Computed values

Si at the coincidence interface of Ru(0001) with TiN(001), most stable site, one solute atom per 1.01 nm², matched at 16:11 surface cells, rotated by 4.3°, TiN strained by 3.1% and -0.2%; DFT (r2SCAN) (remark: an idealized interface, with no sites tried inside the TiN); closest Si-Ru separation at the solute atom 2.38 Å; closest Si-Ti separation at the solute atom 2.62 Å; net Bader charge of the Si solute 0.29 e; V<sub>Voronoi</sub> of the Si solute 13.0 Å3